Computed values

Calculations on Ti2B (space group C2/m) with DFT-PBEsol yield a density of states within about 0.4 eV of the Fermi energy of 0.767 states/eV per atom, a shear modulus (VRH average) of 98.75 GPa, an aggregate Young's modulus Y (VRH) of 245.7 GPa, a Poisson's ratio (Hill) of 0.244, a polycrystalline longitudinal elastic wave velocity vl of 7.913 km/s and a vt (polycrystal) of 4.607 km/s.
With DFT (LDA), we obtain for the Sr(La) defect in Mg₂LaAs₂ (space group P3̄m1) (1 in every 9 substituted) a density of states within about 0.4 eV of the Fermi energy of 0.358 states/eV per atom.